Calculated properties

compound & system & theory & equilibrium length of the product's newly created In-O bond [angstrom] \\
\hline
β-Si₃N₄(0001) with OH at 6.0 × 10¹⁴ cm⁻² and NH at 6.0 × 10¹⁴ cm⁻² & reaction O-H* + InMe3 → O-InMe2* + CH4 (first ligand exchange), cell area 1.50 nm² & r²SCAN+rVV10 & 2.08 \\